With GW (G₀W₀@r²SCAN), we obtain for Cd2HgZnSe4 (Amm2) a calculated widest gap near the Fermi level of 0.734 eV and a calculated gap between filled and empty levels of 0.734 eV. With HISS, we obtain for AlYMgGe₂(112̄0) (P3m1, #156) (6.4 Å thick film) an ionization energy of 4.5 eV. Calculations on SnK₂RbSb₃(010) (Cm, #8) (8.6 Å thick film) with LDA yield an electron affinity of 3.1 eV. Calculations on MoV₃(100) (Immm, #71) (9.0 Å thick film) with HSE06 (remark: doubtful: it includes the strain energy of another functional's geometry) yield a surface energy of 3.0 J/m². Calculations on Hᵢ⁰ in potassium dichloroiodate (KICl₂) (R3̄m, #166) (28-atom supercell, referenced to the pure elements) with PBEsol yield a formation energy of 0.4 eV. With r2SCAN, we obtain for GaCuPd(100) (I4mm, #107) (7.7 Å thick film) a surface energy of 1.5 J/m². Calculations on Sc₂GeN(112̄0) (P6₃/mmc, #194) (8.0 Å thick film) with HSE06 yield a density of states within about 0.2 eV of the Fermi level of 0.497 states/eV per atom. Calculations on Se_Ta⁰ in TaHf₂S₄Se₂ (P3m1, #156) (36-atom supercell, referenced to the pure elements) with rVV10 yield a formation energy of 2.9 eV. With r2SCAN, we obtain for a neutral W-on-Ta antisite in TaW2Mo5 (I4/mmm) (32-atom cell, from the pure elements) a formation energy of 0.5 eV. With PET-OMAD-S (machine-learned potential), we obtain for NbY₄N₅(110) (I4, #79) (10.6 Å thick film) (remark: doubtful) a surface energy of 1.7 J/m². Calculations on Sn₄SbP₂(101̄1) (R3̄m, #166) (10.5 Å thick film) with HISS (remark: doubtful: it includes the strain energy of another functional's geometry) yield a surface energy of 0.4 J/m². Calculations on Al_P⁰ (site 3 of 4) in AlGa₃N₂P₂ (P1, #1) (periodic cell with 32 atoms) with PBEsol (remark: doubtful: it relaxed to a cell whose proportions differ from the given one's by over 8%) yield a calculated gap between filled and empty levels of 0.000 eV.